Calculated properties

When the reaction O-H* + MoF6 → O-MoF5* + HF (with that O pulled off the surface) on hydroxylated monoclinic HfO2(-111) slab with a terminal OH density of 2.3 nm⁻² and a bridging OH density of 2.3 nm⁻² (1.31 nm² supercell) is calculated with optB88-vdW//r²SCAN+rVV10 (remark: r2SCAN+rVV10 missed its lab check on barriers; a lower path may exist; includes a rearrangement of the surface; the adsorbed and transition states count from slightly different forms of the surface; the adsorbed molecule has a nearly broken bond), the activation barrier from the adsorbed state is 0.67 eV.
When the reaction Mo(cht)(CO)3 → C10H7MoO3* + H* (by C-H scission, on the surface's metal atoms; Mo(cht)(CO)3 = tricarbonyl(cycloheptatriene)molybdenum) at a full inhibitor layer of acetylacetone (enol) (bound by Hacac → C5H7O2* + ½ H2; 3.4 per nm²) on clean TiN (100) facet (1.78 nm² supercell) is calculated with rev-vdW-DF2//r²SCAN+rVV10 (remark: not checked against measurements; from a constrained structure, not a true saddle; its electronic state is in doubt), the activation barrier from the adsorbed state is 5.11 eV.